First-principles data

Task: estimate the hybrid DFT (HSE06) result for GeSi3O8 [C2] (on the lattice of SnSi3O8).
Answer: theoretical band gap 6.52 eV